{"formula": "tetragonal Au3Ag2", "sg": "No. 83", "case": "neutral silver-on-gold antisite defect (Ag_Au) (next to 8 Ag and 4 Au), 30-atom simulation cell", "xc": "DFT-r2SCAN", "mean outward displacement of first-shell atoms from the defect site [angstrom]": -0.002, "maximum host-atom displacement [angstrom]": 0.012}
{"formula": "SnGe6Se3Te4", "sg": "Cm", "case": "neutral Se vacancy (site 1 of 3), 42-atom cell", "xc": "rVV10", "mean outward displacement of first-shell atoms from the defect site [angstrom]": -0.106, "maximum host-atom displacement [angstrom]": 0.307}
{"formula": "orthorhombic Cu2ZnGeS2Se2", "sg": "No. 42", "case": "neutral missing germanium atom (V_Ge), 32-atom simulation cell", "xc": "DFT-r2SCAN", "mean outward displacement of first-shell atoms from the defect site [angstrom]": -0.077, "maximum host-atom displacement [angstrom]": 0.233}
{"formula": "cubic WCr2", "sg": "No. 227", "case": "neutral missing tungsten atom (V_W), 24-atom simulation cell", "xc": "DFT-PBEsol", "mean outward displacement of first-shell atoms from the defect site [angstrom]": -0.038, "maximum host-atom displacement [angstrom]": 0.051}